First-principles data

crystal; space group; case; functional; remark; result
O2_i molecule in a-In-Ga-Zn-O at an In:Ga:Zn atomic ratio of 3:1:2; -; at a site beside a void where it rests at charge 0 as a triplet O2 molecule, with O bonded to Zn at 2.27 Å, and O bonded to Zn at 2.13 Å, Fermi level at the conduction band minimum, against O2 gas; hybrid DFT (HSE06); "a learned potential made the glass; not checked against measurements, and a related check on crystals missed; without dispersion; one site in one model; includes a lasting rearrangement of the glass"; "formation energy (charge -1) 0.51 eV; formation energy (charge -2) 0.26 eV"
amorphous mixed oxide of indium, gallium and zinc in the atomic proportions 5:1:6; -; "O atom (neighbours In at 2.03 Å (which has 5 O), In at 2.06 Å (5 O), In at 2.10 Å (5 O); 2.82 Å from the defect) at an O vacancy holding one H (charge +1; as H on metal; the missing O was bonded to 3 In; nearest metals In at 2.1 Å, In at 2.3 Å, In at 2.5 Å, Zn at 3.4 Å and In at 3.5 Å)"; DFT (r2SCAN); "not checked against measurements; a learned potential made the glass; without the cell's charged background, about 0.2 eV higher per unit of positive charge; with the core hole its sign may differ"; "initial-state O 1s binding-energy shift (relative to its element's mean in the defect-free film) -0.14 eV; initial-state O 1s binding-energy shift (relative to the same atom without the defect) 0.54 eV"
ZrC; Fm-3m; Sb migration by the interstitial mechanism; RPBE on r²SCAN geometries; not checked against measurements; "migration barrier (in all three dimensions) 4.45 eV; solution energy at the highest saddle (against bulk Sb) 12.47 eV; energy of the true interstitial above the lowest form, where it takes a host atom's site 3.02 eV; migration barrier as a true interstitial, never resting on a host atom's site 1.44 eV"
slab model of the orthorhombic Pca21 ZrO2 (111) surface (free-standing, 6 cation layers); -; polar axis c, with 1 × (OH⁻ added on the positive face and H⁺ added on the negative face), doped with 1 Si for Zr per 46 Å² cell, dopants in the outermost cation layer at the polarization's positive face; one-shot HSE06 on r²SCAN+rVV10 orbitals and geometries; the same calculation in r2SCAN+rVV10 missed its lab check; segregation energy from the film's middle (negative if favorable) -1.455 eV per Si
bare anatase TiO2(101); -; band of the Mo-O stretch of O bonded to Mo (one mode per cell) at the reacting site after the step MoO2Cl2 → MoO2Cl* + Cl*, 1.2 nm² cell; r²SCAN+rVV10; "such values missed their lab check in r2SCAN+rVV10; the product may have lower forms"; harmonic wavenumber 1039 cm-1
α-aluminum(III) oxide; -; Ga_Al-Cu_i associate, charge 0, spin 1/2, about C3 symmetry, nucleus: Cu with 1 Ga at 2.10 Å, 6 O at 2.12 to 2.17 Å and 1 Al at 2.28 Å, part of the defect, 2.1 Å from the atom with the most spin; DD-PBE0 on HSE06 geometries; "transition-metal guests' couplings missed their lab check; this charge is never the stable one; the orbital term is left out, and may be large"; axial ⁶³Cu hyperfine coupling b (A∥ = a + 2b) 82.9 MHz
reaction AlH(CH3)2* → Al(CH3)2* + H* on Al-terminated Al3Ta(110) precovered with 8.6 CH3O per nm²; -; 1.4 nm² cell; harmonic transition-state theory on RPBE//rev-vdW-DF2; "the layer has a lower arrangement that the search missed; the surface itself rearranges; the layer rearranges into a higher form than its reference, and a lower one may exist; the barrier may be too low, as DFT didn't follow the whole path; any barrier to entering the layer is left out"; log10 of the reaction probability per collision from the gas (300 °C, if the layer doesn't block it) -17.9
Cu_6/α-cristobalite SiO2(101) with 4.9 single Si–OH groups per nm²; -; lowest form found, unreacted with the surface; r²SCAN+rVV10; "this method missed its lab check; the intact adatom is only metastable"; binding energy per atom against isolated adatoms (positive if bound) 1.66 eV
fluorinated m-HfO2(001) with 7.6 bridging F/nm²; -; N atom (bonded to N) of intact adsorbed N2O, coverage 0.95 per nm²; PBEsol ΔSCF on r²SCAN+rVV10 geometries; "its lab check passed, but had no case like this; one of several forms of this termination; the surface is metastable, as it has a lower form; less sure, as electrons probably drifted into a level that the hole pulls down"; core-level N 1s binding energy (from the vacuum level of the adsorbate-free surface, calibrated to one measured line) 407.94 eV
a-InGaZnO4 model prepared by cooling at 3 K/ps; -; "O atom (of a hydroxyl; neighbours Ga at 1.95 Å (which has 4 O), Zn at 2.05 Å (4 O), Zn at 2.11 Å (4 O); H at 1.021 Å; 1.02 Å from the defect) at an O vacancy holding two H (charge +2; as one H on metal and a hydroxyl; the missing O was bonded to 2 In and 2 Zn; nearest metals In at 2.1 Å, In at 2.1 Å, Zn at 2.2 Å, Zn at 2.5 Å and Ga at 3.4 Å)"; DFT (r2SCAN); "such values missed their lab check; a learned potential made the glass"; "quadrupole coupling C_Q of ¹⁷O -2.78 MHz; field-gradient asymmetry η 0.82"
Ta(110) with 3.3 F per nm² on its terrace; -; etch step *TaO + *F → TaOF(g) (the Ta is an adatom, and takes F from the terrace), 1.23 nm² cell; r²SCAN+rVV10; not checked against measurements; "reaction energy (to the separated products) 5.55 eV; reaction energy (to the adsorbed products, before desorption) -0.23 eV; desorption energy of the gaseous product 5.78 eV; reaction energy (to the adsorbed product in its lowest form found) -0.54 eV; desorption energy of the gaseous product (from its lowest adsorbed form found) 6.09 eV"
β-Si3N4(0001) with 6.0 NH2 and 6.0 NH per nm²; -; "band of the twist of NH2 bonded to Hf and Si (mixed with the wag of NH2 bonded to Hf and Si; the higher in wavenumber of 2 such; one mode per cell) at the reacting site before the step N-HfCl2(NH2)* + NH3 → N-HfCl(NH2)2* + HCl (earlier: HfCl4 binds at N-H and loses Cl as HCl, then NH3 replaces the grafted group's Cl with NH2, releasing HCl), 1.5 nm² cell"; r²SCAN+rVV10; not checked against measurements; infrared intensity (per cell, field normal to the surface) 22 km/mol
SiO2 glass with six Si atoms per OH group (represented by Si36O75H6); -; reaction Si-OH + HBr → Si-Br + H2O of one molecule with one Si-OH bond, at one 1.61 Å bond picked as typical, with the attacked Si bonded to 4 O, and the leaving O to 1 H and 1 Si at an angle of 120° to the bond, with the molecule beside it, before it reacts; r²SCAN+rVV10; the glass is a bond-switching model; "Bader charge of the attacked Si 3.26 e; Bader charge of the leaving O -1.44 e; Bader charge of the molecule's Br -0.25 e; Bader charge of the transferred H 0.27 e"
substitutional magnesium on an tantalum site in a-TaB2; -; mean over sites; RPBE on r²SCAN geometries; "not checked against measurements; a learned potential made the glass"; substitution energy (against bulk Mg and bulk Ta) 1.35 eV
reaction 3 MoO2Cl2(g) + 2 (CH3)2NNH2(g) → Mo(s) + 2 MoOCl3(g) + 4 CO(g) + 8 H2(g) + 2 N2(g); -; -; ωB97M(2) with measured sublimation enthalpies; the same calculation in ωB97M-V missed its lab check; reaction enthalpy at 298 K 3.97 eV
reaction 6 Ni(s) + B2H6(g) → 2 Ni3B(s) + 3 H2(g); -; -; RPBE//rev-vdW-DF2; not checked against measurements; "electronic reaction energy -1.72 eV; reaction free energy with each gas at 1 bar (200 °C) -3.13 eV; reaction free energy with each gas at 1 bar (300 °C) -3.34 eV; reaction free energy with each gas at 1 bar (400 °C) -3.57 eV"